Formula & Symmetry & Functional & Bulk modulus [GPa] \\
\hline
tetragonal cadmium beryllium selenide Cd$_{4}$BeSe$_{5}$ & I$\bar{4}$, #82 & r2SCAN+rVV10 & 58 \\